r2SCAN+D3(BJ) predicts that a sheet of VSn2PtS8 (space group Cm) (1 layer) (remark: doubtful) has an ionization potential (IP) of 6.16 eV. HSEsol gives the (010) surface plane of AuLa4Br5 (space group C2/m) (4.1 Å film) an ionization potential (IP) of 2.77 eV. HSE12s gives the (100) surface of Rb5Cl4I (space group C2/m) (13.6 Å film) an ionization potential (IP) of 5.03 eV. PBEsol gives a thin (001)-oriented layer of Y2O3 (about 13 Å thick, with Sc for the outermost Y) an ionization potential (IP) of 5.39 eV. HSE06 gives the (11-20) surface of Na2SrO2 (space group P-3m1) (11.2 Å film) an ionization potential (IP) of 4.31 eV. WC gives the (11-20) surface plane of TiSiC2 (space group P3m1) (4.9 Å film) an ionization potential (IP) of 3.96 eV. LDA predicts that the (010) surface plane of wolframite-type TaGaO4 (space group P2/c) (16.7 Å film) has an ionization potential (IP) of 7.83 eV. HSE06 gives the (010) surface plane of CaSr5O6 (space group C2/m) (10.8 Å film) an ionization potential (IP) of 3.85 eV. HISS gives the (10-10) surface of Na3Ba3PBi2 (space group P-62m) (7.2 Å film) an ionization potential (IP) of 3.21 eV. LDA predicts that the (100) surface plane of ZnBeS2 (space group Pna2_1) (15.5 Å film) has an ionization potential (IP) of 6.39 eV. vdW-DF2 predicts that the (100) surface plane of AgBaF5 (space group P-1) (8.3 Å film) has an ionization potential (IP) of 7.17 eV. HISS gives the (010) surface plane of Al5P3As2 (space group Cm) (7.8 Å film) an ionization potential (IP) of 6.40 eV. HSE06 predicts that the (11-20) surface of AlNbC2 (space group R-3m) (6.2 Å film) has an ionization potential (IP) of 4.47 eV. HISS gives a nanosheet of TiHfSe3Te (space group Pm) (2 layers) (remark: doubtful) an ionization potential (IP) of 5.29 eV. HSE06 gives the (010) surface of MgCd2Hg2Te5 (space group Imm2) (4.6 Å film) an ionization potential (IP) of 5.74 eV. PBEsol predicts that the (100) surface plane of Zn4MgS4Se (space group Imm2) (5.8 Å film) has an ionization potential (IP) of 5.61 eV. HISS gives the (001) surface plane of monoclinic FeAsO4 (11.0 Å film) (remark: not the ground state) an ionization potential (IP) of 7.91 eV. vdW-DF2 gives the (010) surface plane of Si3Ge2Sn (space group Cm) (4.0 Å film, hydrogen-capped) an ionization potential (IP) of 5.33 eV. WC gives the (100) surface plane of Zn2MgSrF8 (space group Cmmm) (10.1 Å film) an ionization potential (IP) of 8.13 eV. r2SCAN+D4 predicts that the (010) surface plane of CdMgSSe (space group Pmc2_1) (14.4 Å film) has an ionization potential (IP) of 6.38 eV. HSE12 predicts that a neutral vacant Sn site in a sheet of PtSn2S6 (27-atom cell) has an ionization potential (IP) of 6.50 eV. HSE12s predicts that the (100) surface of Sc4TiO4Se4 (space group C2/m) (13.1 Å film) has an ionization potential (IP) of 4.01 eV. r2SCAN+D3(BJ) predicts that a nanosheet of Bi3Sb3S2Te7 (space group P1) (2 layers) (remark: doubtful) has an ionization potential (IP) of 4.93 eV. HSE03 gives the (100) surface plane of MgCs2I4 (space group I4/mmm) (5.8 Å film) an ionization potential (IP) of 5.78 eV.